Formula	Space group	Case	Functional	Remark	Result
orthorhombic Cu2SiS2Se(010)	Imm2	11.0 Å slab	DFT (PBEsol)	-	ionization energy 4.57 eV
Pd4Au5	-	thin film exposing the (100) face, roughly 8 Å in thickness, a {110} face of the cubic parent, outermost gold substituted with zinc	hybrid DFT (HSE06)	-	work function 4.64 eV
orthorhombic LiLa2O3H(010)	Immm	7.5 Å slab	hybrid DFT (HSE06)	-	surface energy 0.91 J/m²
hexagonal HfCu2Al	P6_3/mmc	Si_{Al} center, 1 out of 8	r2SCAN+SOC	-	substitution energy 0.07 eV
rhombohedral Cs5AuAs2	R-3m	Cd_{Au} center, 1 out of 4	DFT (PBEsol)	doubtful	substitution energy 1.04 eV
tetragonal MgGeAs2 (magnesium germanium arsenide)	I-42d	Cu_{Ge} center, 1 out of 10	DFT (LDA)	doubtful: it includes the strain energy of another functional's geometry	substitution energy 2.09 eV
W3VS7Se	Pm	neutral S vacancy (site 4 of 7), 24-atom cell, from the pure elements	r2SCAN+D3(BJ)	-	formation energy 3.54 eV
zinc-blende boron phosphide	F-43m	Cl_{P} center, 1 out of 27	SevenNet-l3i5 (machine-learned potential)	-	substitution energy 2.00 eV
tetragonal Yb2Pd2In	P4/mbm	Vac_{Pd}^{0} center, 40-atom simulation cell	DFT (PBEsol)	doubtful: the average over energy may be far from the value at the Fermi level itself, and can even change the other way	density of states within about 0.4 eV of the Fermi level 5.139 states/eV per atom
tetragonal Sr2AgZn	P4/mmm	Ag_{i}^{0} center, supercell size: 32 atoms, reference: pure elements	MACE-MPA-0 (machine-learned potential)	-	formation energy 0.68 eV
monoclinic Cu2SiS3	-	Cr_{Cu} center (site 1 of 2), doped with 25% chromium	DFT (r2SCAN)	-	net spin moment of the cell 5 μB; largest spin moment on one atom 3.863 μB
TiCrC	R3m	(11-20) surface, 5.9 Å film	DFT (PBEsol)	-	work function 3.36 eV